DFT results

crystal	space group	system	theory	density of states within about 0.4 eV of the Fermi level [states/eV per atom]
V5B2Ge	Fmmm	Ga substituting for Ge, 1 in 4	BLYP	0.551